Computed values

As2 Ga3 In1 P2 (Pm, No. 6), In_Ga^0 defect (site 2 of 6), 32-atom cell by PBEsol → mean outward displacement of first-shell atoms from the defect site 0.139 Å, maximum host-atom displacement Δr_max 0.166 Å
ordered Mg0.5Zn0.5O (R-3m, No. 166), V_O^0 defect, 28-atom cell by PBE → mean outward displacement of first-shell atoms from the defect site -0.072 Å, maximum host-atom displacement Δr_max 0.256 Å
In1 N3 Sc1 Y1 (I4mm, No. 107), V_N^0 defect (next to 4 In, 1 Sc and 1 Y), 30-atom cell by PBEsol → mean outward displacement of first-shell atoms from the defect site 0.007 Å, maximum host-atom displacement Δr_max 0.095 Å
ScAlN2 (P4/mmm), neutral Sc vacancy, 64-atom cell by PBEsol → mean outward displacement of first-shell atoms from the defect site 0.051 Å, maximum host-atom displacement Δr_max 0.196 Å
ordered Mg0.2Cd0.8Se (Cm, No. 8), Mg_Cd^0 defect (site 3 of 4), 30-atom cell by PBE → mean outward displacement of first-shell atoms from the defect site -0.073 Å, maximum host-atom displacement Δr_max 0.080 Å
spinel CdGa2O4 (Fd-3m, No. 227), V_O^0 defect, 28-atom cell by PBEsol → mean outward displacement of first-shell atoms from the defect site -0.099 Å, maximum host-atom displacement Δr_max 0.558 Å
ordered Hf0.5Zr0.5O2 (Pc, No. 7), Zr_Hf^0 defect, 24-atom cell by PBEsol → mean outward displacement of first-shell atoms from the defect site 0.009 Å, maximum host-atom displacement Δr_max 0.012 Å
Co1 Ni3 Si4 (Pm, No. 6), V_Ni^0 defect (site 1 of 3), 32-atom cell by PBEsol → mean outward displacement of first-shell atoms from the defect site -0.039 Å, maximum host-atom displacement Δr_max 0.274 Å
S2 Sc1 Si2 V1 (P4mm, No. 99), Vac_V^0 defect, 24-atom cell by PBE → mean outward displacement of first-shell atoms from the defect site 0.025 Å, maximum host-atom displacement Δr_max 0.120 Å
Br3 I1 Si1 Sr4 (P-43m, No. 215), V_Sr^0 defect, 36-atom cell by LDA → mean outward displacement of first-shell atoms from the defect site 0.935 Å, maximum host-atom displacement Δr_max 2.472 Å
Mo1 Ni1 P1 (P-62m, No. 189), P_Mo^0 defect, 27-atom cell by PBEsol → mean outward displacement of first-shell atoms from the defect site 0.012 Å, maximum host-atom displacement Δr_max 0.386 Å
L10 NiFe (P4/mmm), neutral Fe vacancy, 32-atom cell by r²SCAN → mean outward displacement of first-shell atoms from the defect site -0.046 Å, maximum host-atom displacement Δr_max 0.115 Å
Mg1 O2 Sn1 (P21/m, No. 11), V_O^0 defect (next to 3 Mg and 1 Sn), 32-atom cell by PBEsol → mean outward displacement of first-shell atoms from the defect site 0.000 Å, maximum host-atom displacement Δr_max 0.520 Å
C3 Si2 Sn1 (P3m1, No. 156), C_Si^0 defect (site 2 of 2), 54-atom cell by PBEsol → mean outward displacement of first-shell atoms from the defect site -0.219 Å, maximum host-atom displacement Δr_max 0.221 Å
ordered Ga0.8Al0.2As (R3m, No. 160), V_Ga^0 defect (site 3 of 4), 30-atom cell by PBEsol → mean outward displacement of first-shell atoms from the defect site -0.268 Å, maximum host-atom displacement Δr_max 0.278 Å
Mo1 Re1 S8 Sn2 (P3m1, No. 156), V_S^0 defect (site 1 of 8), 36-atom cell by PBE+D3(BJ) → mean outward displacement of first-shell atoms from the defect site -0.060 Å, maximum host-atom displacement Δr_max 0.241 Å